First-principles data

r²SCAN predicts that an O atom (bonded to 1 In, 1 Ga and 1 Zn; 2.83 Å from the defect) at an O vacancy (charge +2; the missing O was bonded to 2 In, 1 Ga and 1 Zn; nearest metals Zn at 2.2 Å, In at 2.5 Å, In at 2.6 Å, Ga at 3.0 Å and Ga at 3.3 Å) in amorphous InGaZnO4 of low density (5.53 g/cm³) (remark: not checked against measurements; a learned potential made the glass; includes a lasting rearrangement of the glass; without the cell's charged background, about 0.2 eV higher per unit of positive charge; with the core hole its sign may differ) has an initial-state oxygen 1s core-electron binding energy minus its mean value in the film without defects of -0.20 eV and an initial-state ΔBE(O 1s) vs. the same atom without the defect of -0.06 eV.